DFT results

We ran RPBE on a V_Pt center in tetragonal Pt2Si (space group I4/mmm) (remark: the same calculation in r2SCAN missed its lab check on diffusion in compounds) and found that its migration barrier in the basal plane is 1.11 eV, its Q⊥c (formation plus migration), stoichiometric crystal at 300 °C is 2.15 eV, its c-axis migration barrier is 1.58 eV and its defect formation energy plus migration barrier along the c axis, stoichiometric crystal at 300 °C is 2.62 eV.
We ran RPBE on zirconium–aluminum divacancy in hexagonal Zr4Al3 (space group P6/mmm) (remark: the same calculation in r2SCAN missed its lab check on diffusion in compounds; a lower path may exist) and found that its c-axis migration barrier is 2.11 eV and its defect formation energy plus migration barrier along the c axis, stoichiometric crystal at 300 °C is 5.90 eV.
We ran RPBE on r²SCAN geometries on vacancy-assisted W migration in tetragonal Mo2N (space group I4_1/amd) (Mo-site substitutional–vacancy pair, vacancy also on the Mo site) (remark: not checked against measurements; the host's order may not be its lowest; the perfect host can distort, which makes this less sure; the ideal crystal is unstable in this method; a lower path may be missing; activation energies built on it missed their lab check) and found that its activation energy for migration in the [100] direction is 2.46 eV and its highest saddle-point energy for solute jumps, relative to the most stable solute–vacancy pair is 2.23 eV.
When the hafnium adatom on the C49 HfSi2(001) face terminated by both hafnium and silicon (bulk-terminated surface) is calculated with RPBE (remark: the same calculation in r2SCAN missed its lab check on pure metals' adatoms; its lowest form is Hf on Si's site plus Si adatom; a lower path may exist; uses lower magnetic states in which it wasn't relaxed; this ideal face wouldn't be stable in equilibrium), the hopping barrier along [100] is 1.01 eV, the sum of formation and migration energies for diffusion along [100], stoichiometric composition at 300 °C is 3.08 eV, the migration barrier along [100] relative to the lowest metastable state on the path is 0.84 eV, the saddle-point energy for hopping along [100], referenced to the unreconstructed defect is 0.95 eV, the migration barrier across [100] is 2.96 eV and the activation energy for diffusion perpendicular to [100] (formation + migration), stoichiometric crystal at 300 °C is 5.03 eV.
When Cu migration by the vacancy mechanism in TaB2 (space group P6/mmm) (on Ta's site, paired with a vacancy of Ta) is calculated with DFT (r2SCAN) (remark: not checked against measurements; the ideal crystal is unstable in this method; activation energies built on it missed their lab check), the activation energy for migration within the (001) plane is 5.34 eV, the upper-bound activation energy for migration in three dimensions is 8.06 eV and the highest saddle-point energy for solute jumps, relative to the most stable solute–vacancy pair is 5.34 eV.
We ran optB86b-vdW on r²SCAN geometries on vacancy-assisted Si migration in cubic W (space group Im-3m) (W-site substitutional–vacancy pair, vacancy also on the W site) (remark: not checked against measurements) and found that its barrier to long-range 3D migration is 1.82 eV, its highest saddle-point energy for solute jumps, relative to the most stable solute–vacancy pair is 0.23 eV and its Eb(solute–vacancy), with Eb > 0 for attraction is 0.28 eV.
We ran DFT (r2SCAN) on vacancy-assisted Co migration in cubic Cu (space group Fm-3m) (Cu-site substitutional–vacancy pair, vacancy also on the Cu site) (remark: not checked against measurements) and found that its barrier to long-range 3D migration is 0.83 eV, its highest saddle-point energy for solute jumps, relative to the most stable solute–vacancy pair is 0.82 eV and its Eb(solute–vacancy), with Eb > 0 for attraction is 0.01 eV.
When Na migration by the interstitial mechanism in Cu2O (space group Pn-3m) (path: the lowest for long-range travel, charge +1) is calculated with DFT (PBEsol) (remark: not checked against measurements), the migration barrier is 0.11 eV, the volume of migration, defined as +∂Em/∂p is -2.4 Å3, the rate of change of the diffusion barrier with equibiaxial tensile strain in the (001) plane, lowest value over orientations is -34 meV/%, the strain derivative of the migration barrier for biaxial strain in the (001) plane (tensile positive), maximum over orientations is 82 meV/%, the minimum strain derivative of the migration barrier over orientations, uniaxial stress along [110] (tensile strain positive) is -33 meV/% and the maximum strain derivative of the migration barrier over orientations, uniaxial stress along [110] (tensile strain positive) is 23 meV/%.